First-principles data

r²SCAN ΔSCF on HSE06 geometries run on SiO2 on Si(111), Si atom (bonded to 4 O at 1.58 to 1.65 Å; 3.1 Å from the defect's centre; 4.7 Å into the amorphous SiO2 from the interface) at interstitial H (charge +1; 5.1 Å into the amorphous SiO2 from the interface) in a stack (remark: atoms' shifts narrowly missed their lab check; one small model of the interface; the frozen core made Si's shifts 12% too large in test molecules) finished: change in the same atom's Si 2p binding energy on introducing the defect = 0.76 eV